Simulation summary

rhombohedral Sc2SiS (#166)
functional: DFT (r2SCAN)
shear modulus: 48 GPa
Young's modulus: 122 GPa

trigonal Bi2Se (#164)
functional: r2SCAN+D4
shear modulus: 18 GPa
Young's modulus: 46 GPa

orthorhombic In2Pt5 (#66)
functional: DFT (r2SCAN)
shear modulus: 54 GPa
Young's modulus: 149 GPa

Sc2CoZn (Fm-3m)
functional: DFT (r2SCAN)
shear modulus: 50 GPa
Young's modulus: 126 GPa